Computed values

When Au2Nb in P6/mmm is calculated with PBEsol+DMFT, the largest local d moment surviving at long times in the paramagnet is 0.138 μ_B, the largest instantaneous d-electron local moment is 1.776 μ_B and the quasiparticle mass enhancement is 1.120.

We ran PET-OMAD-S (machine-learned potential) on Pb2Se3TeZn2 in Pm and found that its incompressibility is 40 GPa.